Computed values

Compound; Functional; Remark; Migration barrier of the Cu vacancy (along [1-10]) [eV]; Migration barrier of the Cu vacancy (along [11-2]) [eV]; Migration barrier of the Cu self-interstitial (along [1-10]) [eV]; Migration barrier of the Cu self-interstitial (along [11-2]) [eV]
Cu self-diffusion along the Σ3 (111)[1-10] symmetric tilt grain boundary in fcc Cu; DFT-PBEsol; the same calculation in r2SCAN missed its lab check; 0.78; 0.78; 0.12; 0.12